Calculated properties

We ran MACE-MPA-0 (machine-learned potential) on monoclinic GaAlInSc3N6 (space group Cm) and found that its elastic Debye temperature θD is 675.8 K.
When monoclinic ordered ZnTe0.25S0.25Se0.5 (space group Pm) is calculated with MACE-MPA-0 (machine-learned potential), the elastic Debye temperature θD is 246.0 K.
We ran DFT (PBEsol) on tetragonal Al2RuNb (space group I-4m2) and found that its elastic Debye temperature θD is 388.1 K.
We ran SevenNet-0 (machine-learned potential) on tetragonal InY3PN3 (space group P4/mmm) and found that its elastic Debye temperature θD is 441.8 K.
When monoclinic AlYGaScN4 (space group Pm) is calculated with PET-OMat-S (machine-learned potential), the elastic Debye temperature θD is 447.5 K.
We ran DFT (PBEsol) on hexagonal ordered Ta0.5Nb0.5C (space group P-6m2) and found that its elastic Debye temperature θD is 507.9 K.
When trigonal CrLiPBr (space group P3m1) is calculated with DFT (PBEsol), the elastic Debye temperature θD is 346.1 K.
We ran SevenNet-l3i5 (machine-learned potential) on Mg4Cd3O7 (space group C2/m) and found that its elastic Debye temperature θD is 501.7 K.